DFT results

cubic indium oxide, silicon–vacancy complex (SiIn–VIn), charge -2, C1 symmetry, local vibrational mode: the 2nd highest of 4 / PBEsol at r2SCAN's lattice (remark: its lab check passed, but had no case like this) / harmonic vibrational wavenumber: 810 cm⁻¹
aminated monoclinic HfO2(001) with surface densities of 3.8 bridging NH2/nm² and 3.8 bridging OH/nm², band of the O-H stretch of hydrogen-bonded OH bonded to two Hf (3 modes per cell) at the reacting site before the step N-H* + HfCl4 → N-HfCl3* + HCl, 1.1 nm² cell / rev-vdW-DF2 (remark: such values missed their lab check in r2SCAN+rVV10) / harmonic freq. (intensity-weighted avg.): 2900 cm⁻¹